First-principles data

According to OFR2, HoCo₃B₂ in P6/mmm (remark: doubtful: the cells may be in different spin or electronic states, so their differences needn't come from the stated change) has a D(E) averaged from about 0.2 eV below to about 0.2 eV above EF of 1.134 states/eV per atom, an electron spin polarization in an energy window around EF of -60.98 % and a maximum site-projected spin moment of 3.653 μ_B. Measurements on HoCo3B2 (phase not stated) find an ordered moment of 5.08 μB (for Ho, 4.5 K, neutron diffraction).

According to DFT (LDA), A15 V3Ir in Pm-3n has a D(E) averaged from about 0.2 eV below to about 0.2 eV above EF of 0.672 states/eV per atom.

At the r²SCAN+rVV10 level, MoNi in Pmma shows a D(E) averaged from about 0.2 eV below to about 0.2 eV above EF of 0.842 states/eV per atom and a Fermi velocity averaged over the Fermi surface of 3.384 10⁵ m/s.

At the MS-PBEl level, Ca₂Cu₂AsSb in P6̄m2 (+1.2% equibiaxial strain in (101̄0)) shows a D(E) averaged from about 0.2 eV below to about 0.2 eV above EF of 0.185 states/eV per atom, a strain energy Es of 1.135 meV per atom and a mean biaxial stress (tension positive) of 1.254 GPa.